{"compound": "monoclinic (P21/c) HfO2 with Lu on 6.25% of the cation sites and Ta on 6.25% of the cation sites", "system": "stress-free, one quasi-random Hf28Lu2Ta2O64 cell", "method": "DFT (LDA)", "remark": "not checked against measurements", "minimum pseudocubic lattice parameter [Å]": 5.051, "median of the three pseudocubic lattice parameters [Å]": 5.146, "longest pseudocubic lattice constant [Å]": 5.214}
{"compound": "elementary step AlF₂I* + * → AlFI* + F* on Al₃Ti(110) with Al termination", "method": "optB88-vdW//rev-vdW-DF2", "remark": "this method puts whole depositions too far uphill", "energy of reaction with all species adsorbed separately [eV]": 0.50}
{"compound": "additional La atom in organosilicate glass (SiCOH) containing one CH3 group for every three Si", "system": "charge +1, Fermi level at mid-gap, mean over cells' lowest sites", "method": "r²SCAN+rVV10 on r²SCAN geometries", "remark": "not checked against measurements; the glass is a bond-switching model", "solution energy relative to bulk La [eV]": -1.45, "insertion energy relative to an isolated La atom [eV]": -5.66}
{"compound": "bare Ru(0001)", "system": "reaction RuO4 → RuO3* + O* at a full inhibitor layer of CF3COOH (bound by CF3COOH → C2O2F3* + ½ H2; 6.3 per nm²), less one molecule per cell,, 1.57 nm² cell", "method": "rev-vdW-DF2//r²SCAN+rVV10", "remark": "not checked against measurements; the inhibitors move aside, over an unknown barrier", "energy change of reaction from isolated reactants to adsorbed products [eV]": -4.08}
{"compound": "InMe3 adsorbed on β-Si3N4(0001) with 6.0 NH2 and 6.0 NH per nm²", "system": "coverage 0.67 per nm², intact", "method": "HSE06-D3//r²SCAN+rVV10", "remark": "not checked against measurements", "binding energy to the surface (negative if bound) [eV]": -1.15}
{"compound": "*CHCCHCCH → *CHCCHCC + *H on the Al/Ir-terminated IrAl(110) facet", "method": "rev-vdW-DF2", "remark": "not checked against measurements", "energy of reaction with all species adsorbed separately [eV]": 0.14}
{"compound": "monoclinic zirconia", "system": "Cl(O)–F(O) complex, in its lowest form at each charge", "method": "DD-r²SCAN", "remark": "its two charges lie on unlike sites or axes; not checked against measurements", "transition level ε(+2/+1) measured from the VBM [eV]": 5.13, "∂(ε(+2/+1) − E_VBM)/∂P [meV/GPa]": 14, "pressure derivative of the (+2/+1) level depth below the conduction-band minimum [meV/GPa]": -12}
{"compound": "wurtzite AlN with 16.7% Be and 16.7% Hf on the cation sublattice", "system": "stress-free, one quasi-random Al32Be8Hf8N48 cell", "method": "DFT (LDA)", "static dielectric constant perpendicular to c at fixed strain": 10.30, "ε_33^S (static)": 15.58}
{"compound": "Si dangling bond (backed by one Ge, one O and one Si) near the interface of HfO₂/SiO₂ on Si₀.₅Ge₀.₅(001) strained to Si", "system": "0.7 Å into the Si0.5Ge0.5 from interface 1, the upper (001) face of Si0.5Ge0.5 against SiO2, total charge 0, reaction: Si• + H2O → Si-OH + H", "method": "r²SCAN+rVV10", "remark": "one path at one site in one model; the released atom ends up bonded, not free; not checked against measurements", "forward activation energy [eV]": 1.93}
{"compound": "ordered Ge₀.₂₅Si₀.₇₅", "space_group": "P-4m2", "system": "Pd(Si) defect, an ordered alloy, on the 1c site with 4 Si neighbours at a mean 2.36 Å, in the growth that favours it most, with chemical potentials relative to the elements of -1.02 eV for Pd and 0 eV for Si", "method": "r²SCAN with HSE06 band edges", "remark": "not checked against measurements", "defect formation energy at the valence band maximum (q = +2) [eV]": 1.80, "defect formation energy at the valence band maximum (q = +1) [eV]": 1.83, "defect formation energy at the valence band maximum (q = 0) [eV]": 2.14, "defect formation energy at the valence band maximum (q = -1) [eV]": 2.86, "defect formation energy at the valence band maximum (q = -2) [eV]": 4.14, "ΔH_f (E_F = E_VBM + E_g/2) [eV]": 2.14}
{"compound": "α-quartz silica", "space_group": "P3₂21", "system": "S(O)–V(O) complex, net spin 1 μB at charge -1 and 0 μB at charge -2, in a metastable form at charge -1", "method": "DFT-HSE06", "remark": "the same atoms are lower as another defect; it has rearranged away from the named sites; such values missed their lab check", "energy released on relaxing charge state -1 from the equilibrium geometry of charge state -2 to its own [eV]": 2.95, "energy released on relaxing charge state -2 from the equilibrium geometry of charge state -1 to its own [eV]": 2.22}
{"compound": "H_i in a-Ga-Zn-O (Ga:Zn = 2:1)", "system": "168-atom sample no. 4, Fermi level at the conduction band minimum, against ½H2", "method": "DFT-r2SCAN", "remark": "a learned potential made the glass; not checked against measurements", "E_f at the most stable site (q = +1) [eV]": -0.78, "minimum E_form over sites (q = -1, non-hydride structures omitted at q = -1) [eV]": 0.23}
{"compound": "gaseous Ta(CF3)Cl4", "system": "name: tetrachloro(trifluoromethyl)tantalum", "method": "ωB97M-V//ωB97X-D3(BJ)", "energy of the relaxed cation relative to the cation at the neutral geometry [eV]": -1.93, "anion energy change on optimisation from the neutral molecule's geometry [eV]": -0.50}
{"compound": "SiCl4 adsorbed on bare Cu(100)", "system": "coverage 0.99 per nm², intact", "method": "r²SCAN+rVV10", "remark": "at best metastable, as a reacted form is lower in r2SCAN+rVV10", "shortest nonbonded Cl···Cu distance between adsorbate Cl and surface Cu [Å]": 3.08, "largest Δd(Si-Cl) on adsorption [Å]": 0.006}
{"compound": "the gas-phase dissociative ionization e⁻ + WCl2(OH) → WCl(OH) + Cl⁺ + 2 e⁻", "method": "CCSD(T)//ωB97X-D3(BJ)", "remark": "not checked against measurements; a ground state's spin is unsure", "thermochemical threshold at 0 K [eV]": 17.09}
{"compound": "bare W(110)", "system": "dicarbonyl(methylcyclopentadienyl)(nitrosyl)molybdenum adsorbed on a full inhibitor layer of (dimethylamino)trimethylsilane (bound by SiMe3(NMe2) → SiC5H14N* + ½ H2; 2.0 per nm²), less one molecule per cell,, 1.48 nm² cell", "method": "r²SCAN+rVV10", "minimum interatomic distance between O of the adsorbed molecule and W of the substrate surface [Å]": 1.98, "minimum interatomic distance between N of the adsorbed molecule and W of the substrate surface [Å]": 2.05, "minimum interatomic distance between C of the adsorbed molecule and W of the substrate surface [Å]": 2.07, "precursor Mo height above the top non-hydrogen atom of the undisturbed layer [Å]": -2.5, "net Bader charge of the adsorbed molecule [e]": -2.78}